DFT results

We ran r2SCAN+rVV10 on initially bare rutile GeO2(110), after adsorbing 1.9 HF per nm² (1.07 nm² cell) (remark: from a provisional projection; sensitive to the slab's thickness) and found that its initial mean ICOHP of intact Ge–O backbonds, surface Ge later bonded to 1 added F is -6.25 eV and its ⟨ICOHP⟩ of intact Ge–O backbonds, after modification, surface Ge with 1 added F is -5.44 eV.
We ran r2SCAN+rVV10 on a rearranged form of hydroxylated tetragonal SrTiO3(001), SrO-ended, with OH that bridge two Sr and lattice OH, after replacing 3.3 OH per nm² by F (1.21 nm² cell) (remark: from a provisional projection) and found that its initial mean ICOHP of intact Sr–O backbonds, surface Sr later bonded to 1 added F is -0.72 eV and its ⟨ICOHP⟩ of intact Sr–O backbonds, after modification, surface Sr with 1 added F is -0.71 eV.